[r2SCAN+rVV10] La2Pd2O7 (Fd-3m): density = 6.96 g/cm³, energy above competing phases = -34 meV/atom, cohesive energy = 5.46 eV/atom